DFT results

When the (100) surface of TiNbAu (P4/nmm) (8.3 Å film) is calculated with HSE06, the electronic density of states near the Fermi level (within about 0.2 eV) is 0.594 states/eV per atom.
We ran r2SCAN+D3(BJ) on the (110) surface of L21 AlAu2Sc (9.2 Å film) and found that its electronic density of states near the Fermi level (within about 0.2 eV) is 0.452 states/eV per atom.
We ran r2SCAN+D3(BJ)-ATM on RuTi2Sr3O9 (Cmmm) and found that its electronic density of states near the Fermi level (within about 0.4 eV) is 0.119 states/eV per atom, its spin polarisation in the vicinity of the Fermi level is -80.42 % and its maximum local spin moment is 1.239 Bohr magnetons.
When FeMnYGe2 (I-4m2) is calculated with PBEsol+DMFT, the maximum long-time d-shell magnetic moment in the paramagnetic phase is 2.958 Bohr magnetons and the instantaneous d-shell moment (maximum over sites) is 3.256 Bohr magnetons.
When a Cl atom occupying a F lattice site (6-fold site) in Ce2SeF4 (R-3m) (25% Cl) is calculated with HSE06, the theoretical widest gap in the density of states around EF is 2.098 eV, the theoretical energy gap between occupied and unoccupied states is 0.168 eV, the total spin magnetic moment of the cell is 2 Bohr magnetons and the maximum local spin moment is 0.945 Bohr magnetons.
When a neutral vacant Si site in Ga2V5Si (Fmmm) (32-atom cell, from the pure elements) is calculated with r2SCAN+SOC (remark: doubtful: it includes the strain energy of another functional's geometry), the E_f is 4.66 eV.
When an As atom occupying a Te lattice site (site 3 of 3) in a sheet of ScSb5Se6Te3 (1 in 9) is calculated with HSE06 (remark: doubtful: the k-mesh, or the interpolation on it, may be too coarse), the electron work function is 5.21 eV.
We ran TM on the (010) surface of Sn2Ge3S2Se3 (Cm) (7.9 Å film) and found that its electron affinity is 3.91 eV.
When a Ba atom occupying a Sr lattice site (14-fold site) in Al6Sr5 (P-6m2) (1 in 20) is calculated with r2SCAN, the substitutional energy is 0.10 eV.
When W2Ba3O9 (R-3c) is calculated with HSE06, the theoretical widest gap in the density of states around EF is 5.130 eV and the theoretical energy gap between occupied and unoccupied states is 5.130 eV.
We ran vdW-DF-cx on a Fe atom occupying a Si lattice site in CdI2-type silicon(IV) sulfide (1 in 9) (remark: doubtful: it includes the strain energy of another functional's geometry) and found that its substitutional energy is 0.72 eV.
When Cd4Mg2SeS4Te (Cm) is calculated with PBEsol+D3(BJ), the theoretical band-gap energy is 0.82 eV.